DFT results

Formula & Space group & System & Theory & Remark & Result \\
\hline
*CH$_3$ + *O → *CH$_2$ + *OH on Mo(111) & - & - & rev-vdW-DF2 & - & d(C–H) at the transition state for the bond being cleaved 1.47 angstrom; transition-state H–O distance for the bond being formed 1.28 angstrom; imaginary frequency of the transition state (magnitude, rigid slab) 1514 cm⁻¹; net Bader charge on the adsorbate in the activated complex -1.50 e; E$_{ZPE}$(TS) − E$_{ZPE}$(IS) -0.13 eV \\
amorphous InGaZnO_x (In/Ga/Zn molar ratio 2/1/2) & - & O atom (bonded to 1 In and 3 Zn; 3.00 Å from the defect) at interstitial H (charge -1; as H on metal; nearest metals In at 1.8 Å, Zn at 1.8 Å, In at 3.0 Å, Zn at 3.1 Å and Zn at 3.2 Å) & LAK on r²SCAN geometries & such values missed their lab check; a learned potential made the glass; usually not the lowest form at this charge & oxygen-17 quadrupolar coupling C_Q -2.37 MHz \\
Si$_{0.5}$Ge$_{0.5}$(100)-(2×1) with its dimer atoms each bearing one H & - & etch step (*Si)2(*SiH)GeH + HF(g) → (*Si)(*SiH)GeHF + *SiH (HF breaking the Ge-Si back bond), site with one Ge atom initially bonded to one H (1.54 Å) and three Si (2.40, 2.41, 2.44 Å), 1.22 nm² surface cell & RPBE//r²SCAN+rVV10 & not checked against measurements; one random arrangement of the alloy & adsorption energy of the reactant in the initial state, negative when bound 0.04 eV; reaction energy with the separated reactants as the zero of energy 0.56 eV \\
a-Si$_4$O$_5$N$_2$ & - & reaction Si-N + NH3 → Si-NH2 + H-N of one molecule with one Si-N bond, attack at Si bearing 3 O and 1 N, one 1.76 Å bond chosen as representative, leaving N attached to 3 Si with its other bonds 111° and 119° from it & r²SCAN+rVV10 & a learned potential made the glass; a higher saddle may lie on the way & change in zero-point energy from the isolated gas molecule and empty glass to the transition state 0.03 eV \\
hydrogenated amorphous silicon carbon nitride (SiCN:H) with 21 at.% H (model composition Si$_{46}$N$_{32}$C$_{26}$H$_{28}$) & - & reaction Si-N + NH3 → Si-NH2 + H-N of one molecule with one Si-N bond, one representative bond, length 1.81 Å, reacting Si center with 3 N and 1 C neighbors, departing N with 3 Si at 113° and 121° relative to the bond & PBE0-D3(BJ) on r²SCAN+rVV10 geometries & barely checked against measurements; the glass is a bond-switching model; other bonds change too; this glass's gap and easiest reactions may be those of defects; probably about 0.2 eV too low, to judge by coupled cluster on molecules; the search may have missed a lower form & transition-state energy relative to the gas-phase molecule and pristine glass 2.29 eV; activation barrier ΔE‡ referenced to the molecule's most stable precursor state at the bond 2.18 eV \\
Mg-doped polar orthorhombic ZrO$_2$ (Pca2₁) with Mg on 3.12% of cation sites and charge-compensating vacancies on 1.56% of O sites & - & (001) film, 0% biaxial strain, Zr$_{31}$MgO$_{63}$ SQS cell, single domain, axis 1 = long axis, axis 3 ∥ P (fluorite reference) & r²SCAN+rVV10 & not checked against measurements & effective piezoelectric coefficient d$_{33}$,f of a clamped film along the film normal -3.93 pm/V \\
aqueous half-reaction [MoO3F(H2O)2]⁻ + e⁻ ⇌ [MoOF(OH)4]²⁻ & - & - & PBE0-D3(BJ)/SMD//B3LYP-D4 with 12 explicit outer waters & the method's mean absolute error on like measurements is 0.19 V & standard potential E° vs. SHE -0.42 V \\
gas-phase reaction GaCl3(AsH3) → GaCl3 + AsH3 & - & - & a collision-limit estimate on ωB97M-V//PBE0-D3(BJ) & not checked against measurements; at the collision or kT/h limit & log10 k$_∞$ (s⁻¹), upper bound, 400 °C 13.1 \\
alpha-Al$_2$O$_3$ & #167 & Ge substitutional on Al, charge 0, spin 1/2, about C3 symmetry, nucleus: Al with 6 O at 1.84 to 1.99 Å, 3.46 Å from the atom with the most spin, mean of 3 alike & HSE06 & this charge is never the stable one & ²⁷Al nuclear quadrupole coupling constant (NQCC) -3.19 MHz; quadrupole asymmetry parameter 0.70; net unpaired spin inside the atomic Voronoi polyhedron 0.002 electrons; integrated p spin density inside the atomic PAW sphere 0.001 electrons; d-projected spin magnetization within the atom's PAW sphere 0.001 electrons \\
adsorbed MoOCl$_3$ on the Mo–Si-terminated t-MoSi$_2$(110) surface (t = tetragonal) & - & - & detailed balance with unit sticking on RPBE//rev-vdW-DF2 & the same calculation in rev-vdW-DF2 missed its lab check on binding energies & log10 of the rate constant for desorption in s⁻¹ at 200 °C -8.6; log10 of the rate constant for desorption in s⁻¹ at 300 °C -3.8; log10 of the rate constant for desorption in s⁻¹ at 400 °C -0.4 \\
diamond cubic Si & - & Ge interstitial, charge +1, spin 1/2, about C3v symmetry, nucleus: Si with 4 Si at 2.35 to 2.36 Å, 4.51 Å from the atom with the most spin, mean of 3 alike & HSE06 & this charge is never the stable one; probably depends on the cell's size; the isotropic part lacks core polarization & weakest principal silicon-29 hyperfine coupling -58.9 MHz; ²⁹Si principal hyperfine coupling constant (intermediate in magnitude) -59.1 MHz; ²⁹Si principal hyperfine coupling constant of largest magnitude -63.4 MHz \\
tetragonal ZrO$_2$ & - & Cd substitutional on Zr & DD-RSH-CAM & this charge state isn't settled & Cd–O nearest-neighbour bond length for charge +2 2.22 angstrom; cadmium displacement from the lattice site in the +2 charge state 0.06 angstrom; Cd–O nearest-neighbour bond length for charge 0 2.21 angstrom; cadmium displacement from the lattice site in the 0 charge state 0.03 angstrom; Cd–O nearest-neighbour bond length for charge -2 2.23 angstrom; cadmium displacement from the lattice site in the -2 charge state 0.00 angstrom \\